Q: What does r2SCAN give for Rh6IrCu in P4/mmm?
A: The shear modulus μ is 140 GPa, the modulus of elasticity in tension is 358 GPa, the Poisson's ratio σ is 0.28, the density is 13.4 g/cm3, the bulk modulus is 273 GPa and the universal anisotropy index A^U is 0.28.

Task: estimate the r2SCAN result for SrRhGa2 in Cmcm.
Answer: shear modulus μ 29.7 GPa, modulus of elasticity in tension 76.8 GPa, Poisson's ratio σ 0.29, density 6.45 g/cm3, bulk modulus 58.5 GPa and universal anisotropy index A^U 0.99

Task: estimate the r2SCAN result for La3Zn in P4/mmm.
Answer: shear modulus μ 22.3 GPa, modulus of elasticity in tension 54.9 GPa, Poisson's ratio σ 0.23, density 6.17 g/cm3, bulk modulus 33.6 GPa and universal anisotropy index A^U 0.59

Q: What does r2SCAN give for Fe6IrGa in R-3m?
A: The shear modulus μ is 69.4 GPa, the modulus of elasticity in tension is 184 GPa, the Poisson's ratio σ is 0.33, the density is 9.91 g/cm3, the bulk modulus is 180 GPa and the universal anisotropy index A^U is 3.1.

Q: What does r2SCAN give for SrMg2(PO4)2 in P-3?
A: The shear modulus μ is 29.0 GPa, the modulus of elasticity in tension is 77.7 GPa, the Poisson's ratio σ is 0.34, the density is 2.91 g/cm3, the bulk modulus is 81.4 GPa and the universal anisotropy index A^U is 0.27.

Task: estimate the r2SCAN result for ScRh4Zn3 in R-3m.
Answer: shear modulus μ 73.6 GPa, modulus of elasticity in tension 194 GPa, Poisson's ratio σ 0.32, density 9.68 g/cm3, bulk modulus 181 GPa and universal anisotropy index A^U 0.41

Task: estimate the r²SCAN+rVV10 result for La4AsP3 in Cmmm.
Answer: shear modulus μ 47.6 GPa, modulus of elasticity in tension 118 GPa, Poisson's ratio σ 0.24, density 5.34 g/cm3, bulk modulus 76.5 GPa and universal anisotropy index A^U 0.66

Q: What does r2SCAN give for ScPt2Ag in P4/mmm?
A: The shear modulus μ is 72.1 GPa, the modulus of elasticity in tension is 190 GPa, the Poisson's ratio σ is 0.32, the density is 13.8 g/cm3, the bulk modulus is 175 GPa and the universal anisotropy index A^U is 0.30.

Q: What does r2SCAN give for Ni9AlB8 in Cmcm?
A: The shear modulus μ is 99.9 GPa, the modulus of elasticity in tension is 265 GPa, the Poisson's ratio σ is 0.33, the density is 7.02 g/cm3, the bulk modulus is 254 GPa and the universal anisotropy index A^U is 0.14.

Task: estimate the r2SCAN result for Ba2GaTaO6 in R-3m.
Answer: shear modulus μ 69.6 GPa, modulus of elasticity in tension 179 GPa, Poisson's ratio σ 0.29, density 7.47 g/cm3, bulk modulus 140 GPa and universal anisotropy index A^U 0.34

Task: estimate the r2SCAN result for La2Pd4Zn3Al in P-4m2.
Answer: shear modulus μ 15.1 GPa, modulus of elasticity in tension 43.2 GPa, Poisson's ratio σ 0.43, density 7.94 g/cm3, bulk modulus 98.3 GPa and universal anisotropy index A^U 1.6

Q: What does r²SCAN+U give for W(PO4)F in C2/c?
A: The shear modulus μ is 22.6 GPa, the modulus of elasticity in tension is 60.6 GPa, the Poisson's ratio σ is 0.34, the density is 5.24 g/cm3, the bulk modulus is 60.7 GPa and the universal anisotropy index A^U is 9.3.